Simulation summary

[DFT (PBE)] hcp titanium, +1% biaxial strain in the (0001) plane, other dimensions held: lowest zone-center optical phonon frequency (negative if imaginary) = 134.8 1/cm
[DFT (PBE)] WC-type NbN in P-6m2, +2.4% biaxial strain in the (10-10) plane: calculated energy gap = 0.00 eV; vs experimental value: unstrained NbN (δ, cubic, Fm-3m): band gap = 0 eV (a metal, no gap)
[DFT (PBE)] monoclinic NaCoZr2F11 in C2/m, No. 12: highest spin moment of any atom = 2.709 μ_B
[DFT (PBE)] BNbO4 in I41/amd, +1.5% shear strain between [110] and [001]: conduction-band effective mass = 5.78 m₀
[DFT (PBE)] monoclinic ZrTaSiGe in Pm, No. 6: density of electronic states g(E) within roughly 0.2 eV on either side of the Fermi level = 0.475 states/eV per atom
[HSEsol] Ba3Ru2SnO9 in Cmmm: net magnetization = 0.27 Bohr magnetons per atom
[DFT (PBE)] PbSnNF, 2D form, +2.4% biaxial strain in its plane (remark: doubtful): VBM depth below vacuum = 4.84 eV
[PET-OMat-S (machine-learned potential)] orthorhombic FeCoB in Amm2, No. 38, +3% uniaxial strain along [100]: V/N = 9.0 Å³ per atom